an O vacancy with added 2 F near the interface of SiO2 on the polar faces of 4H-SiC, 0.9 Å into the amorphous SiO2 from interface 1, the Si face, (0001), of 4H-SiC against SiO2
functional: DFT-r2SCAN
remark: one site in one model; shallow levels aren't counted
energetically favoured defect charge q throughout the energy gap of 4H-SiC: 0.00 e